## tetragonal TiPd$_2$Zn$_3$ [P4mm], (110) face, 4.5-Å-thick slab
HSE06 results
remark: doubtful
spin polarisation near the Fermi level: -7.67 %

## body-centered cubic columbium, substitutional Rh atom, on 1 of 32 sublattice sites
r²SCAN results
lattice constant a: 3.293 Å
mean distance from the doped site to its 8 nearest neighbours: 2.822 Å
change in volume per atom: -1.103 %

## pyrite-type CdSe$_2$
MACE-MPA-0 (machine-learned potential) results
energy of formation: -0.36 eV/atom

## hexagonal SrRh$_6$Sn$_3$As [P$\bar{6}$m2], neutral native Sr interstitial, relative to the pure elements, supercell of 33 atoms
HSE06 results
remark: doubtful: it includes the strain energy of another functional's geometry
defect formation energy: 4.52 eV

## rhombohedral Ga$_7$Te$_{10}$ [R32], Al substitutional on Te (site 1 of 5), on 1 of 20 sublattice sites
r²SCAN results
remark: doubtful: it includes the strain energy of another functional's geometry
substitution energy: 2.63 eV

## cubic Cu$_3$AsS$_4$ [P$\bar{4}$3m], Pt substitutional on Cu, on 1 of 12 sublattice sites
PBEsol results
density of states within about 0.4 eV of the Fermi level: 0.407 states/eV per atom

## tetragonal Ni$_2$AgCuIn$_8$ [P422], (110) face, 13.9-Å-thick slab
HISS results
calculated band gap: 0.00 eV

## orthorhombic IrIn$_5$ [Pmma], neutral In monovacancy (site 1 of 4), 24-atom host supercell
r²SCAN results
largest shift of a host atom: 0.280 Å